DFT results

Task: estimate the r²SCAN+rVV10 result for cubic CdS(111)A covered by cubic Ir(111).
Answer: minimum distance across the interface d_min 2.24 Å and dipole potential step across the interface -0.0388 eV

Q: What does r²SCAN+rVV10 give for tetragonal AgInTe2(110) covered by cubic Pd(110)?
A: The minimum distance across the interface d_min is 2.52 Å and the dipole potential step across the interface is 0.228 eV.

Task: estimate the r²SCAN+rVV10 result for cubic MnS(100) covered by cubic Ta(100).
Answer: minimum distance across the interface d_min 2.53 Å and dipole potential step across the interface 0.283 eV

Task: estimate the r²SCAN+rVV10 result for tetragonal Bi2MgO6(100) covered by tetragonal TiAl(101), coincidence cell 2.
Answer: minimum distance across the interface d_min 1.86 Å and dipole potential step across the interface -2.74 eV

Q: What does r²SCAN+rVV10 give for trigonal SiO2(10-10) covered by orthorhombic SrCaSi(001)?
A: The minimum distance across the interface d_min is 2.28 Å.

Task: estimate the r²SCAN+rVV10 result for tetragonal Na4OI2(001) covered by rhombohedral PtCoO2(0001), coincidence cell 2.
Answer: minimum distance across the interface d_min 2.60 Å and dipole potential step across the interface 2.45 eV

Q: What does r²SCAN+rVV10 give for cubic ScPdSb(110) covered by monoclinic CuAl(11-2)?
A: The minimum distance across the interface d_min is 2.49 Å and the dipole potential step across the interface is 0.472 eV.

Q: What does r²SCAN+rVV10 give for Immm Nb3B4(001) on Fm-3m K2PdCl6(110)?
A: The minimum distance across the interface d_min is 2.52 Å and the dipole potential step across the interface is -2.42 eV.

Task: estimate the r²SCAN+rVV10 result for tetragonal InGaAs2(100) [zincblende (110)] covered by cubic Pd3Sn(100).
Answer: minimum distance across the interface d_min 2.45 Å and dipole potential step across the interface 0.417 eV

Task: estimate the r²SCAN+rVV10 result for I4/mcm TlInSe2(100) on F-43m GaAs(111)A, fit 2.
Answer: minimum distance across the interface d_min 2.48 Å and dipole potential step across the interface 0.159 eV

Task: estimate the r²SCAN+rVV10 result for rhombohedral Sb2TeSe2(0001) covered by tetragonal TiAl3(101).
Answer: minimum distance across the interface d_min 2.55 Å

Q: What does r²SCAN+rVV10 give for cubic InP(100) covered by tetragonal SnO(001)?
A: The minimum distance across the interface d_min is 2.39 Å.